amorphous InGaZnO4 of low density (5.24 g/cm³), Ga atom (bonded to 4 O; 2.47 Å from the defect) at interstitial H (charge +1; as a hydroxyl; nearest metals Ga at 2.5 Å, Ga at 2.6 Å, Zn at 2.6 Å, In at 2.7 Å and Ga at 2.9 Å); HSE06 on r²SCAN geometries (remark: such values missed their lab check; a learned potential made the glass); C_Q (e²qQ/h) of ⁷¹Ga: 13.0 MHz
H-terminated Si(100)-(2×1), one H per surface dimer atom, reaction SiH3Me → SiH2Me* + H* (opening one of the surface's Si-Si bonds; SiH3Me = methylsilane), 1.18 nm² cell; rev-vdW-DF2//r²SCAN+rVV10 (remark: not checked against measurements); energy change of reaction from isolated reactants to adsorbed products: -0.25 eV
a-SiO<sub>2</sub> (4.1 OH/nm²), etch step (*O)2SiF2 + HCOOH(g) → (*O)SiF2(OCHO) + *OH (HCOOH breaking the Si-O back bond; once the site has reacted with 1 HF), at the Si that starts bonded to F at 1.57, F at 1.58, O at 1.60 and O at 1.61 Å, whose 1.61 Å bond breaks, 1.45 nm² cell; transition-state theory on rev-vdW-DF2//r²SCAN+rVV10 (remark: r2SCAN+rVV10 missed its lab check on barriers; one patch of a glass that a learned potential made; one site of one small amorphous model; the surface is metastable, as it has a lower form); log₁₀[r(1 Torr, 25 °C)/s⁻¹] for reaction from the gas phase (r per free site): -3.7; log₁₀[r(1 Torr, 250 °C)/s⁻¹] for reaction from the gas phase (r per free site): -1.8; log₁₀[r(1 Torr, 600 °C)/s⁻¹] for reaction from the gas phase (r per free site): -0.6; log base 10 of the per-second reaction rate constant of the adsorbed species at 25 °C: -2.5; log base 10 of the per-second reaction rate constant of the adsorbed species at 250 °C: 3.8; log base 10 of the per-second reaction rate constant of the adsorbed species at 600 °C: 7.1
the reaction CH3C* → CH2C* + H* on Ru(0001); harmonic transition-state theory on r²SCAN+rVV10//rev-vdW-DF2 (remark: the same calculation in rev-vdW-DF2 missed its lab check on barriers); log10 of the forward rate coefficient in s⁻¹ at 200 °C: 8.8; log10 of the forward rate coefficient in s⁻¹ at 300 °C: 9.3; log10 of the forward rate coefficient in s⁻¹ at 400 °C: 9.8; log10 of the site-normalized backward rate constant in s⁻¹ at unit coverages, 300 °C: 7.7